Calculations on SrAgZnF6 (C2/c) with DFT (r2SCAN) yield a shortest Zn–F distance of 1.95 Å, a shortest Ag–F distance of 2.12 Å and a shortest Sr–F distance of 2.39 Å.
Calculations on Zn$_5$AuCu$_6$ (Immm, No. 71) with DFT (r2SCAN) yield a shortest Cu–Zn distance of 2.48 Å and a shortest Cu–Au distance of 2.65 Å.